Computed values

At the HSE06 level, BiSb2Te4 in R-3m, #166 (remark: doubtful) shows a DOS within ~0.2 eV of EF of 0.431 states/eV per atom. At the PBEsol+SOC level, ZrNb3FeN5 in Imm2 shows a DOS within ~0.2 eV of EF of 0.381 states/eV per atom, a highest spin magnetic moment among all atomic sites of 2.539 μ_B and a largest absolute orbital contribution to an atom's magnetic moment of 0.045 μ_B. According to PBEsol, Ag2Zn3Tl3 in R32, #155 has a DOS within ~0.2 eV of EF of 0.346 states/eV per atom. At the TPSS level, antimony tetroxide (SbO2) in I41/amd, #141 shows a DOS within ~0.2 eV of EF of 0.219 states/eV per atom. At the HSE03 level, ErFeC2 in Amm2, #38 shows a DOS within ~0.2 eV of EF of 0.281 states/eV per atom, a spin polarization near EF of -31.59 % and a highest spin magnetic moment among all atomic sites of 2.970 μ_B. According to r²SCAN+rVV10, SrAlB2O6 in R-3 (at 8 GPa) has a DOS within ~0.2 eV of EF of 0.765 states/eV per atom. According to PBEsol, Nb2Co3Cu in R-3m, #166 has a DOS within ~0.2 eV of EF of 1.359 states/eV per atom, a GH of 110.2 GPa, a modulus of elasticity (Hill average) of 287.2 GPa, an elastic tensor component C11 of 412.5 GPa, an elastic tensor component C12 of 157.7 GPa and an elastic tensor component C13 of 157.5 GPa. According to MGGAC, MnCo7 in Fm-3m, #225 (+2% biaxial strain in the (001) plane) has a DOS within ~0.2 eV of EF of 0.553 states/eV per atom, a spin polarization near EF of -52.95 % and a highest spin magnetic moment among all atomic sites of 3.402 μ_B. At the HSE03 level, InGa3BAs5 in R3m, #160 (at 8 GPa) shows a DOS within ~0.2 eV of EF of 0.021 states/eV per atom. According to r2SCAN, AgTeS2 in Pmn21, #31 (+2% biaxial strain in the (010) plane, other dimensions held) (remark: doubtful: the average over energy may be far from the value at the Fermi level itself, and can even change the other way) has a DOS within ~0.2 eV of EF of 0.169 states/eV per atom. According to r2SCAN, Ca2Ni4AgAs3 in P-4m2 has a DOS within ~0.2 eV of EF of 0.517 states/eV per atom. According to PBEsol, Fe4Cd3Ge in P4/mmm, #123 has a DOS within ~0.2 eV of EF of 0.912 states/eV per atom, a spin polarization near EF of -59.34 %, a GH of 53.81 GPa, a modulus of elasticity (Hill average) of 141.6 GPa, an elastic tensor component C11 of 212.1 GPa and an elastic tensor component C12 of 77.83 GPa. At the r2SCAN level, ordered CaAl1.5Ga2.5 in P2, #3 shows a DOS within ~0.2 eV of EF of 0.166 states/eV per atom. At the PBEsol+D3(BJ) level, Hg7Ag2 in P-31m (on the lattice of Au7Ag2) shows a DOS within ~0.2 eV of EF of 0.301 states/eV per atom. According to PBEsol, KRuO3 in R-3, #148 (+3% biaxial strain in the (0001) plane) (remark: doubtful: the average over energy may be far from the value at the Fermi level itself, and can even change the other way) has a DOS within ~0.2 eV of EF of 0.547 states/eV per atom. At the r2SCAN level, Ti4CrN5 in I4/mmm, #139 shows a DOS within ~0.2 eV of EF of 0.357 states/eV per atom, a spin polarization near EF of -11.36 % and a highest spin magnetic moment among all atomic sites of 2.664 μ_B.